tin substituting for gallium near the interface of amorphous HfO$_2$ on amorphous InGa$_3$Zn$_2$O$_8$, distance from interface 1 into the amorphous InGa$_3$Zn$_2$O$_8$: 1.2 Å
functional: DFT (r2SCAN)
remark: one site in one model; one charge is only metastable; includes a wider rearrangement of the stack; the same calculation in HSE06 missed its lab check
transition level above valence band of amorphous InGa3Zn2O8 (+1/0): 3.66 eV
transition level above valence band of amorphous InGa3Zn2O8 (+1/-1): 2.92 eV